DFT results

adsorbed CH3CH2OH → adsorbed CH3CHOH + adsorbed H on Ru(0001) bearing 3.1 Me-amd ligands per nm² (1.59 nm² cell, Me-amd: N,N'-dimethylacetamidinate) was studied in harmonic transition-state theory on r2SCAN+rVV10//rev-vdW-DF2 (remark: the same calculation in rev-vdW-DF2 missed its lab check on clean surfaces' barriers), where its base-10 logarithm of the forward reaction rate constant in s⁻¹ at 200 °C equals 2.9, its base-10 logarithm of the forward reaction rate constant in s⁻¹ at 300 °C equals 4.5, its base-10 logarithm of the forward reaction rate constant in s⁻¹ at 400 °C equals 5.6, its log10(k_rev/s⁻¹) at 300 °C, per site at unit coverages equals 7.1 and its log10 of the reactive sticking probability at 300 °C, assuming no blocking by the layer equals -7.0.

Within harmonic transition-state theory on optB88-vdW//rev-vdW-DF2, Ni(CH3N(CH2)CH2CH2N(CH3)CH3)Cl2* → NiCl2* + CH3N(CH2)CH2CH2N(CH3)CH3* on the Al/Ni-terminated NiAl(110) surface (remark: the same calculation in rev-vdW-DF2 missed its lab check on barriers) is found to have a base-10 logarithm of the forward reaction rate constant in s⁻¹ at 200 °C of 8.1, a base-10 logarithm of the forward reaction rate constant in s⁻¹ at 300 °C of 9.0, a base-10 logarithm of the forward reaction rate constant in s⁻¹ at 400 °C of 9.6 and a log10(k_rev/s⁻¹) at 300 °C, per site at unit coverages of 9.0.

the elementary step Rh(CH2CHCH2)(CO)2* + O* ⟶ Rh(CH2CHCH)(CO)2* + OH* on O-precovered Rh(211) at 7.5 O per nm² (surface cell area 1.07 nm²) was studied in harmonic transition-state theory on optB88-vdW//rev-vdW-DF2 (remark: the same calculation in rev-vdW-DF2 missed its lab check on clean surfaces' barriers; the layer rearranges into a higher form than its reference, and a lower one may exist; may be too fast, as any rise to the separated fragments isn't counted), where its log10 of the forward rate constant in site⁻¹ s⁻¹ at 200 °C and unit coverages equals 2.0, its log10 of the forward rate constant in site⁻¹ s⁻¹ at 300 °C and unit coverages equals 3.9 and its log10 of the forward rate constant in site⁻¹ s⁻¹ at 400 °C and unit coverages equals 5.2.

the reaction Ti(N(CH3)2)4* → Ti(CH3NCH2)(N(CH3)2)3* + H* on Si-terminated C54-TiSi2(111) precovered with 8.8 Cl per nm² (surface cell area 1.82 nm²) was studied in harmonic transition-state theory on RPBE//rev-vdW-DF2 (remark: the surface itself rearranges; an adsorbed state may be short-lived; only a state on top of the layer, and a chemisorbed one may have been missed; the layer has a lower arrangement that the search missed; the layer rearranges into a higher form than its reference, and a lower one may exist; may include a further rebuilding of the surface; may be too fast, as any rise to the separated fragments isn't counted; the reactant is unbound in this method, so this means little), where its base-10 logarithm of the forward reaction rate constant in s⁻¹ at 200 °C equals -25.2, its base-10 logarithm of the forward reaction rate constant in s⁻¹ at 300 °C equals -19.3 and its base-10 logarithm of the forward reaction rate constant in s⁻¹ at 400 °C equals -15.1.

Within harmonic transition-state theory on optB88-vdW//rev-vdW-DF2, Ni(CO)4* → Ni(CO)3* + CO* over NiSi(111) terminated by Ni and Si, Cl precoverage 5.2 nm⁻² (surface cell area 1.16 nm²) (remark: the same calculation in rev-vdW-DF2 missed its lab check on clean surfaces' barriers; an adsorbed state may be short-lived; the barrier may be far too high, as the path may not begin at the reactant's lowest pose; the layer rearranges into a higher form than its reference, and a lower one may exist; the search may have missed a lower arrangement of the layer; the barrier may be far too high, as the top wasn't joined to the reactant; no saddle, as the path falls straight to the products; may be too fast, as any rise to the separated fragments isn't counted) is found to have a base-10 logarithm of the forward reaction rate constant in s⁻¹ at 200 °C of 0.5, a base-10 logarithm of the forward reaction rate constant in s⁻¹ at 300 °C of 2.3 and a base-10 logarithm of the forward reaction rate constant in s⁻¹ at 400 °C of 3.6.

Within harmonic transition-state theory on r2SCAN+rVV10//rev-vdW-DF2, CO loss from cyclo[C(CO)CHCHCHCH]* on Ir(100) to give cyclo[CCHCHCHCH]* and CO* (remark: the same calculation in rev-vdW-DF2 missed its lab check on barriers) is found to have a base-10 logarithm of the forward reaction rate constant in s⁻¹ at 200 °C of 6.8, a base-10 logarithm of the forward reaction rate constant in s⁻¹ at 300 °C of 8.0, a base-10 logarithm of the forward reaction rate constant in s⁻¹ at 400 °C of 8.9, a log10(k_rev/s⁻¹) at 300 °C, per site at unit coverages of 1.4 and a log10 γ at 300 °C, γ = reaction probability per gas-surface collision of 0.0.

MoOCl3* → MoOCl2* + Cl* on Mo(110) precovered with 8.0 Cl/nm² (surface cell area 1.12 nm²) was studied in harmonic transition-state theory on RPBE//rev-vdW-DF2 (remark: the layer rearranges into a higher form than its reference, and a lower one may exist; the barrier may be too high, as the path starts above the reactants' lowest state; may be too fast, as any rise to the separated fragments isn't counted; the reactant is unbound in this method, so this means little), where its base-10 logarithm of the forward reaction rate constant in s⁻¹ at 200 °C equals 7.1, its base-10 logarithm of the forward reaction rate constant in s⁻¹ at 300 °C equals 8.2 and its base-10 logarithm of the forward reaction rate constant in s⁻¹ at 400 °C equals 9.0.

the reaction HfH(cyclo[CCHCHCHCH])(NH)Cl* → HfH(NH)Cl* + cyclo[CCHCHCHCH]* on Hf/N-terminated HfN(100) was studied in harmonic transition-state theory on RPBE//rev-vdW-DF2 (remark: the saddle has no imaginary mode on a rigid slab; an earlier saddle may be higher), where its base-10 logarithm of the forward reaction rate constant in s⁻¹ at 200 °C equals 0.6, its base-10 logarithm of the forward reaction rate constant in s⁻¹ at 300 °C equals 2.7, its base-10 logarithm of the forward reaction rate constant in s⁻¹ at 400 °C equals 4.2 and its log10(k_rev/s⁻¹) at 300 °C, per site at unit coverages equals 10.6.

Within harmonic transition-state theory on RPBE//rev-vdW-DF2, the reaction H2* + Cl* → HCl* + H* on Si-terminated CoSi2(111) precovered with 9.9 Cl per nm² (1.12 nm² cell) (remark: the surface itself rearranges; the layer rearranges into a lower form than its reference; the layer has a lower arrangement that the search missed; the barrier may be too high, as the path starts above the reactants' lowest state; may include a further rebuilding of the surface) is found to have a log10 of the forward rate constant in site⁻¹ s⁻¹ at 200 °C and unit coverages of -16.1, a log10 of the forward rate constant in site⁻¹ s⁻¹ at 300 °C and unit coverages of -11.5, a log10 of the forward rate constant in site⁻¹ s⁻¹ at 400 °C and unit coverages of -8.3 and a log10(k_rev/s⁻¹) at 300 °C, per site at unit coverages of -14.3.

Within harmonic transition-state theory on optB88-vdW//rev-vdW-DF2, AlH2Cl(a) → AlHCl(a) + H(a) on the Al-terminated (10-11) face of Ni2Al3 (remark: the same calculation in rev-vdW-DF2 missed its lab check on barriers) is found to have a base-10 logarithm of the forward reaction rate constant in s⁻¹ at 200 °C of 8.1, a base-10 logarithm of the forward reaction rate constant in s⁻¹ at 300 °C of 9.0, a base-10 logarithm of the forward reaction rate constant in s⁻¹ at 400 °C of 9.7, a log10(k_rev/s⁻¹) at 300 °C, per site at unit coverages of 8.8 and a log10 γ at 300 °C, γ = reaction probability per gas-surface collision of 0.0.

Within harmonic transition-state theory on RPBE//rev-vdW-DF2, Si3H8* → SiH3SiH2SiH2* + H* over Si-terminated NiSi2(111) in the presence of 7.8 CO per nm² (surface cell area 1.15 nm²) (remark: the surface itself rearranges; the layer rearranges into a lower form than its reference; an adsorbed state may be short-lived; the layer has a lower arrangement that the search missed; counts from the reactant's rearranged layer; the top may be too high, as its layer is in a higher form than the reactant's; the layer is metastable; the reactant is unbound in this method, so this means little) is found to have a base-10 logarithm of the forward reaction rate constant in s⁻¹ at 200 °C of -1.4, a base-10 logarithm of the forward reaction rate constant in s⁻¹ at 300 °C of 0.8 and a base-10 logarithm of the forward reaction rate constant in s⁻¹ at 400 °C of 2.4.

Within harmonic transition-state theory on RPBE//rev-vdW-DF2, the reaction Pt(MeCp)(CH3)2* → Pt(CH3)2* + (MeCp)* on Pt(111) (remark: an adsorbate's ring lies on the surface, and has nearly left its metal) is found to have a base-10 logarithm of the forward reaction rate constant in s⁻¹ at 200 °C of 11.2, a base-10 logarithm of the forward reaction rate constant in s⁻¹ at 300 °C of 11.6 and a base-10 logarithm of the forward reaction rate constant in s⁻¹ at 400 °C of 12.0.

the reaction Ru(tmm)(CO)3* → Ru(tmm)(CO)2* + CO* on Al-terminated RuAl(100) precovered with 16.1 H per nm² (1.61 nm² cell, tmm: trimethylenemethane) was studied in harmonic transition-state theory on RPBE//rev-vdW-DF2 (remark: may be too fast, as any rise to the separated fragments isn't counted), where its base-10 logarithm of the forward reaction rate constant in s⁻¹ at 200 °C equals 7.8, its base-10 logarithm of the forward reaction rate constant in s⁻¹ at 300 °C equals 8.5, its base-10 logarithm of the forward reaction rate constant in s⁻¹ at 400 °C equals 9.1 and its log10 of the reactive sticking probability at 300 °C, assuming no blocking by the layer equals -8.1.